Calculated properties

Task: estimate the result of a mean-field microkinetic model on r2SCAN+rVV10//rev-vdW-DF2 (worse than guessing on published processes) for thermal (plasma-free) ALD of Ir on Ir(100), Ir(CH2CHCH2)3 + N2H4 chemistry (doses: 10 Pa for 2 s then 100 Pa for 10 s, with 5 s purges) (remark: this model missed its lab check; the model has no sink for the precursor's carbon, so any that stays limits growth; saturation is unsure, as dense layers rebuild the surface; no growth of Ir, with solid C favoured; that may be false, as this functional puts deposition too far uphill).
Answer: net Ir growth per cycle at 100 °C 0.00 atoms/nm² and net Ir growth per cycle at 200 °C 0.00 atoms/nm²

Task: estimate the result of a mean-field microkinetic model on rev-vdW-DF2 (worse than guessing on published processes) for thermal ALD of IrAl on Al/Ir-terminated IrAl(110) from Ir(acac)(CO)2, then AlH3(N(CH3)3) (doses: 10 Pa for 2 s then 100 Pa for 10 s, with 5 s purges, acac: acetylacetonate) (remark: this model missed its lab check; growth from the precursor alone may be false; the model has no sink for the precursor's carbon, so any that stays limits growth; by-products leave only because the model's crowding weakens their binding; the cycles deposit an excess of the co-reactant's metal, off the film's composition, with solid C favoured; the co-reactant alone keeps depositing its own metal; not yet steady).
Answer: net Ir growth per cycle at 300 °C 0.33 atoms/nm²